Calculated properties

At the DFT-r2SCAN level, V_Ru in a-Ru72B28 (site average) (remark: not checked against measurements; a learned potential made the glass; sites were chosen for an easy hop of the host's atom) shows a vacancy formation energy relative to bulk Ru of 1.41 eV.

At the DFT-r2SCAN level, a Ga atom (bonded to 4 O at 1.87 Å) in amorphous In-Ga-Zn-O (In:Ga:Zn = 2:1:1) (pristine, quenched model 7) (remark: such values missed their lab check; a learned potential made the glass) shows a nuclear quadrupole coupling constant C_Q of ⁷¹Ga of 14.4 MHz and a quadrupolar asymmetry parameter η_Q of 0.26.